Simulation summary

Q: What does r²SCAN give for N on S's site at the S core of the 30° Shockley partial in ZnS [F-43m] (Burgers vector 1/6⟨112⟩, line along ⟨110⟩, glide plane (111), core structure: glide set, unreconstructed, one defect per 15.2 Å of line)?
A: The distance between nitrogen and its closest atom in the bulk, charge -1 is 1.95 Å and the Löwdin charge of N in the bulk, charge state -1 is -1.64 e.